DFT results

dissociation step c-CH(O)CHCHCHCH(ad) → c-C5H5(ad) + O(ad) on copper (111) by r2SCAN+rVV10//rev-vdW-DF2 (remark: not checked against measurements) -> reaction energy with each species adsorbed separately -0.79 eV
the aqueous cleavage of the Si-N bond of Si(NHSiH3)(NH2)2-NH2 (a cluster model of silicon nitride) by HF with H3PO4, 3 further explicit waters, etchant at 1 mol/L, its parts already together, associative path by ωB97M-V/SMD//B3LYP-D4 (remark: this method missed its lab check) -> ΔG(TS4) vs. separated reactants (Si-O breaks, H transfer, 25 °C) -29.1 kJ/mol, free energy of the adduct INT4 relative to the isolated reactants at 25 °C -88.1 kJ/mol, ΔG(TS5, Si-N breaking) at 25 °C relative to separated reactants -54.7 kJ/mol, G_rel of the product complex (25 °C, reference: infinitely separated reactants) -127.8 kJ/mol
amorphous In-Ga oxide (In:Ga = 2:1), In atom (bonded to 6 O; to 5 O without the defect; 3.57 Å from the defect) at an O vacancy with one H 2.8 Å away (charge -1; as H on metal; the missing O was bonded to 2 In and 2 Ga; the metals nearest to the vacant site are In at 1.8 Å, Ga at 1.9 Å, In at 2.2 Å, Ga at 2.5 Å and Ga at 3.6 Å) by r2SCAN (remark: such values missed their lab check, which had only other elements; a learned potential made the glass; metals trap two of the electrons, and in HSE06 such forms are almost never as stable as charge +1; includes a lasting rearrangement of the glass) -> ¹¹⁵In C_Q -173 MHz, electric-field-gradient (EFG) asymmetry η 0.57
m-HfO₂, Te substitutional on O (Te_O), charge +2, on the O site with 3 Hf at 2.04 to 2.14 Å, atom: Hf with 6 O at 2.02 to 2.44 Å and 1 Te at 2.60 Å, 2.5 Å from the defect by PBEsol ΔSCF on r2SCAN geometries (remark: such values missed their lab check, which had only other elements; the frozen core may make Hf's shifts 10 to 20% too large; less sure, as charge may have moved towards the hole) -> binding-energy shift of the Hf 4f photoemission peak from its position in the defect-free material 0.06 eV
(0001) face of beta-Si₃N₄ carrying 6.0 NH₂ sites and 6.0 NH sites per nm², band of the antisymmetric Si-N stretch of NH bonded to two Si (2 modes per cell) at the reacting site before the step N-H* + MoF6 → N-MoF5* + HF, computational cell 1.5 nm² in area by PBEsol (remark: other bonds also changed, which the equation doesn't show) -> average length of the bonds undergoing the stretching vibration 1.718 Å
Mn-for-Al substitution at the Al₃Sc(111)‖3C-SiC(111) (Si-terminated) coincidence interface, 1 solute per 1.16 nm², 4:13 surface unit cell match, twist angle 13.9°, SiC strain 4.1% and 4.1% by r2SCAN (remark: not checked against measurements; an idealized interface, with no sites tried inside the SiC; the conductor would break within itself first) -> bulk-to-free-surface segregation energy of a substitutional solute, bulk Al₃Sc to Al₃Sc fracture surface (negative ⇒ segregation favoured) 0.26 eV
hydroxylated α-Al₂O₃ (0001) with a bridging OH density of 15.3 nm⁻², reaction O-H* + Si3H8 → O-SiH2(SiH3)* + SiH4 (first ligand exchange), simulation box cross-sectional area: 1.37 nm2 by HSE06-D3(BJ)//r2SCAN+rVV10 -> calculated electronic gap of the thin slab model with its surface states prior to the reaction step 5.65 eV, highest occupied level of the slab relative to the vacuum level before the reaction -6.32 eV, lowest unoccupied energy level of the starting slab with respect to vacuum -0.67 eV, calculated final-state band gap Eg of the thin slab (with surface states, without any gas-phase product) 5.18 eV, E_HOMO (slab, vs. vacuum, after reaction, any gas product removed) -6.04 eV, lowest unoccupied orbital energy of the slab on the vacuum scale after the step, once any gaseous product has left -0.86 eV
Sn-doped polar orthorhombic Hf₀.₅Zr₀.₅O₂ (Pca2₁) with Sn on 6.25% of cation sites, 0% biaxially strained (001) film, disorder represented by a single Hf₁₅Zr₁₅Sn₂O₆₄ SQS, concerted polarization flip, polar and spacer layers exchanging roles by r2SCAN+rVV10 -> V/N_cation at the transition state 33.58 Å^3, calculated bandgap (at the transition state) 4.57 eV
layer of atomic F on the Mo(111) surface, F coverage of 9.7 atoms/nm² by rev-vdW-DF2 (remark: this method missed its lab check on pure metals) -> E_ads per F atom vs. gas-phase HF − ½ H₂, negative when exothermic -1.41 eV
a-In–Ga–Zn–O with cation ratio In:Ga:Zn = 3:2:1, nearest metal to an H on metal at interstitial H (charge -1) by HSE06 ΔSCF on r2SCAN geometries (remark: not checked against measurements; a learned potential made the glass; without the cell's charged background, about 0.2 eV higher per unit of positive charge; some sites include a lasting rearrangement of the glass; most sites probably have a lower form) -> min. ΔBE(Zn 2p) (7 Zn sites, vs. mean Zn BE of the defect-free film) -0.42 eV, Zn 2p core-level shift (CLS) from the mean Zn 2p BE of the defect-free film, maximum across the 7 sites that are Zn 0.26 eV
O interstitial close to the Si(001)/HfO₂ interface, 6.5 Å into the amorphous HfO2 from interface 1, the upper (001) face of Si against HfO2, bonded to 3 Hf + 1 O at charge 0, bonded to 3 Hf at charge -2, Fermi level at the VBM of Si, against O2 molecules by HSE06 (remark: one site in one model; not checked against measurements) -> formation energy for a defect charge of 0 1.20 eV
Ga-Zn-O in the amorphous phase (Ga:Zn at. ratio 5:1), Ga atom (bonded to 4 O; 3.82 Å from the defect) at an O vacancy (charge +2; the missing O was bonded to 2 Ga and 1 Zn; nearest metals Ga at 2.0 Å, Ga at 2.1 Å, Zn at 2.5 Å, Ga at 3.6 Å and Zn at 3.7 Å) by r2SCAN (remark: not checked against measurements; a learned potential made the glass; without the cell's charged background, about 0.2 eV higher per unit of positive charge; with the core hole its sign may differ) -> ΔEB(Ga 1s, initial state) with respect to the pristine-film Ga average 0.51 eV, initial-state ΔBE(Ga 1s) vs. the same atom without the defect 0.16 eV
surface-hydroxylated anatase TiO₂(001) (4.7 OH_t/nm²), N atom (in C2H8NOTi; bonded to H, 2 C and Ti; donating an H bond to O) of the adsorbed product of the step (O)2Ti(NMe2)2* + H2O → (O)2Ti(NMe2)(OH)* + HNMe2 (earlier: Ti(NMe2)4 binds at O-H and loses NMe2 as HNMe2, then the grafted group loses NMe2 as HNMe2 to another O-H), θ = 0.78 nm⁻² by HSE06 ΔSCF on r2SCAN+rVV10 geometries (remark: not checked against measurements; the real surface's full reconstruction is left out; one NMe2 had taken a further hydrogen beforehand, which the equation doesn't show; the product may have lower forms) -> N 1s BE shift (ref. N bonded to 2 C and Ti in TDMAT gas) 3.32 eV
zinc-blende ZnS (F4̄3m, no. 216), B in an interstitial position (Bᵢ), in the lowest-lying minimum on its diffusion path by r2SCAN (remark: a rival form or path lies close; not checked against measurements) -> lowest principal value of the elastic dipole tensor for q = +3, EF = E_VBM (positive = expansive) 18.7 eV, middle eigenvalue of the elastic dipole tensor, charge state +3, EF at the valence band maximum (positive for lattice expansion) 18.7 eV, P1 in the +3 charge state for EF = Ev (elastic dipole principal values ordered P1 ≥ P2 ≥ P3, positive for dilatation of the crystal) 21.4 eV
fluorite CaF₂, O-vacancy pair (O_F–V_F), ground-state configuration in each charge state by HSE06 (remark: the supercell may bias an open shell's anisotropy; not checked against measurements) -> (dE_f/dε_∥)_min over orientations, (001) biaxial strain, tension positive, q = +1, EF = E_VBM -25 meV/%, maximum dE_f/dε over defect orientations for biaxial tensile strain in the (001) plane, q = +1, EF at the VBM -19 meV/%, rate of change of the formation energy with uniaxial-stress tensile strain along [110], q = +1, Fermi energy at the valence band edge, lowest value over orientations -11 meV/%, maximum strain derivative of the defect formation energy over orientations, uniaxial tension along [110], charge state +1, Fermi level at the VBM 1 meV/%
near-interfacial C_i defect in the SiO₂-on-4H-SiC(11̄00) structure, 5.1 Å into the amorphous SiO2 from interface 2, bonded to 1 O + 1 Si at charge +2, bonded to 1 O + 2 Si at charge -2, Fermi level at the VBM of 4H-SiC, against graphite by HSE06 (remark: one site in one model; not checked against measurements) -> formation energy for a defect charge of +1 2.83 eV